Computed values

When vacancy-assisted diffusion of substitutional Co on Ni sites in nickel in No. 225 (path: the lowest for long-range travel) is calculated with PBEsol (remark: a rival form or path lies close; the same calculation in RPBE missed its lab check), the lowest principal value of the elastic dipole difference, saddle point minus orientation-averaged ground state (positive = expansive) is -0.5 eV, the ΔP2 (ΔP1 ≤ ΔP2 ≤ ΔP3), principal values of the saddle-point elastic dipole minus the orientation-averaged ground-state dipole, positive = expansive is -0.3 eV and the max. principal value of the migration dipole tensor, transition state minus orientational average of the ground state (> 0 for expansion) is 8.2 eV. When an O atom (bonded to 1 Ga and 2 Zn; 3.89 Å from the defect) at interstitial H (charge -1; as a hydroxyl; nearest metals Zn at 2.5 Å, Ga at 2.5 Å, Zn at 2.6 Å, Ga at 2.7 Å and Zn at 2.8 Å) in non-crystalline Ga-Zn oxide of metal composition Ga:Zn = 1:2 is calculated with r2SCAN (remark: not checked against measurements; a learned potential made the glass; it may ionize in a larger cell; metals trap two of the electrons, and in HSE06 such forms are almost never as stable as charge +1; without the cell's charged background, about 0.2 eV higher per unit of positive charge; with the core hole its sign may differ), the initial-state O 1s core-level shift (CLS) from the mean O binding energy in the defect-free film is -0.37 eV and the initial-state contribution to the O 1s binding energy shift, referenced to the same atom with no defect present is 0.10 eV. When W replacing In paired with Sn replacing In in IGZO in No. 10 (cation-ordered, two In sites, one 6-fold O-coordinated at a mean 2.19 Å, the other 6-fold O-coordinated at a mean 2.19 Å, total moment 1 μB (charge +3) and 2 μB (charge +2), metastable at charge +2) is calculated with r2SCAN (remark: the pair isn't bound at some charges; such energies were too low in their lab check), the vertical photoionization energy for electron emission from charge state +2 is 1.13 eV and the Eem for hole capture at q = +2 (vertical, if radiative) is 0.66 eV. We ran PBEsol on the open [11-2] step on the (111) surface of nickel disilicide (cubic fluorite, unreconstructed, terrace termination: full Si-Ni-Si layer, step height: one layer, vicinal plane: (597), terrace width: 13.3 Å, edge: second lowest in PBEsol energy at midpoint μ, least coordinated edge atom: Si (CN 5), Si excess over bulk and terraces: 1 per period) (remark: such dipoles came out smaller than the few measured ones) and found that its step-edge dipole p_step per unit cell along the step (positive if the work function drops) is -0.270 D. We ran HSE06 on r²SCAN geometries on an In atom (bonded to 5 O; 3.98 Å from the defect) at an O vacancy with one H 3.7 Å away (charge -1; as H on metal; the missing O was bonded to 1 In and 2 Ga; the metals nearest to the vacant site are In at 1.5 Å, In at 2.0 Å, In at 2.4 Å, In at 3.3 Å and Ga at 3.3 Å) in non-crystalline In-Ga oxide of metal composition In:Ga = 1:1 (remark: such values missed their lab check, which had only other elements; a learned potential made the glass; it may ionize in a larger cell; metals trap two of the electrons, and in HSE06 such forms are almost never as stable as charge +1) and found that its indium-115 quadrupolar coupling C_Q is -216 MHz. We ran rev-vdW-DF2 on Al(C2H5)2Cl(a) → Al(C2H5)Cl(a) + C2H5(a) at the Al-terminated Ni2Al3(10-11) surface (remark: this method puts whole depositions too far uphill) and found that its ΔE of reaction with adsorbates at infinite separation is -0.35 eV. When the reaction Cu(acac)2(g) + 3/2 [AlI3]2(g) + 5/2 H2(g) → CuAl(s) + 2 Al(acac)I2(g) + 5 HI(g) (acac: acetylacetonate) is calculated with ωB97M(2) with measured sublimation enthalpies and rev-vdW-DF2's formation energy of the solid (remark: the same calculation in ωB97M-V missed its lab check), the reaction enthalpy at 298 K is 0.38 eV. When Pb at the coincidence boundary between Mo (001) and TiN (001) (area per solute 0.79 nm², supercell with 8:9 surface cells, rotation angle 45°, in-plane strains in TiN of -0.7% and -0.7%) is calculated with r2SCAN (remark: not checked against measurements; an idealized interface, with no sites tried inside the TiN), the free-surface segregation energy of a solute from a substitutional site in bulk Mo to the TiN fracture surface (negative if bound) is -1.58 eV. When the reaction Sn(PMe3)* + 4 F* → Sn vacancy + SnF4(PMe3)(g) at a top Sn atom (originally bonded to 5 O and 1 F) on fluorinated rutile SnO2(110) (9.3 F/nm²) (1.29 nm² slab cell) is calculated with RPBE//r²SCAN+rVV10 (remark: not checked against measurements; a state may be metastable; sensitive to the slab's thickness), the E_des(etch product) is 0.61 eV. We ran optB86b-vdW on r²SCAN geometries on Rh on Hf's site in HfB2 in P6/mmm (remark: not checked against measurements; may not be converged with the cell's size) and found that its dissolution energy of Rh with elemental bulk Rh and Hf as reference states is 4.74 eV. We ran ωB97M-V/C-PCM//B3LYP-D4 on the aqueous oxidation of the Si-Si bond of SiH3-SiH3 (a cluster model of silicon) by H2O2 with HCl (stepwise oxidation by 1 molar preassociated etchant with 3 added explicit waters) (remark: this method missed its lab check; the vibrations don't confirm a saddle) and found that its Gibbs free energy change at 25 °C from the separated reactants to transition state 1 (Si-O bond-forming step) is 145.5 kJ/mol. When the reaction O-H* + SiH(NMe2)3 → O-SiH(NMe2)2* + HNMe2 (first ligand exchange) on hydroxylated m-HfO2(-111) (2.3 terminal OH nm⁻², 2.3 bridging OH nm⁻²) (A_cell = 1.31 nm²) is calculated with rev-vdW-DF2//r²SCAN+rVV10 (remark: not checked against measurements; other bonds change too; the by-product is still bonded), the net energy change for adsorption plus surface reaction, starting from separated reactants and excluding product desorption is -0.76 eV. We ran PBEsol on diffusion of the pair of substitutional S and a vacancy on Al sites along the Σ5 (310)[001] symmetric tilt grain boundary in CsCl-type RuAl (remark: not checked against measurements; a lower path may exist) and found that its ΔEm ([001]) is 1.82 eV. We ran r²SCAN+rVV10 on the reaction Si-O + HBr → Si-Br + H-O of one molecule with one Si-O bond in normal-density SiO2 continuous random network generated by bond switching (one bond selected for low ETS, r = 1.64 Å, CN(attacked Si) = 4 O, CN(leaving O) = 2 Si, θ(Si–O–Si) = 113°) (remark: the glass is a bond-switching model) and found that its change in zero-point energy on forming the prereaction complex from the gas-phase molecule and the empty glass is 0.06 eV and its ZPE correction to the reaction energy (from the gas-phase molecule and pristine glass) is 0.12 eV. We ran rev-vdW-DF2 on diffusion of the interstitial N in bulk C54 TiSi2 (remark: the same calculation in r2SCAN missed its lab check) and found that its energy barrier for migration is 0.86 eV. When the Nb(N(CH3)2)5/purge/SiCl4/purge/H2/purge thermal ALD process for NbSi2 on NbSi2(10-12) (Si termination) (doses: 10 Pa for 2 s then 100 Pa for 10 s then 100 Pa for 10 s, with 5 s purges) is calculated with a mean-field microkinetic model on rev-vdW-DF2 (worse than guessing on published processes) (remark: this model missed its lab check; growth from the precursor alone may be false; the model has no sink for the precursor's carbon, so any that stays limits growth; some by-products' volatility is assumed; saturation is unsure, as dense layers rebuild the surface; no growth of NbSi2, with solid C favoured; that may be false, as this functional puts deposition too far uphill), the net number of Nb atoms deposited per unit area per cycle at 300 °C is 0.056 atoms/nm² and the net number of Si atoms deposited per unit area per cycle at 300 °C is 0.11 atoms/nm².